According to vdW-DF, the Na_Sb^{0} defect in Ag2NaS4Sb (space group #121) (32 atoms per supercell) (remark: doubtful) has a total spin moment per cell of 4 Bohr magnetons and a maximum atom-resolved spin moment of 0.509 Bohr magnetons.